[r2SCAN] CsSbF6 (R-3): phonon free energy at 50 K = 48 meV atom⁻¹, phonon free energy at 100 K = 43 meV atom⁻¹, phonon free energy at 200 K = 23 meV atom⁻¹, phonon free energy at 298 K = -5 meV atom⁻¹, phonon free energy at 600 K = -132 meV atom⁻¹, phonon free energy at 1000 K = -356 meV atom⁻¹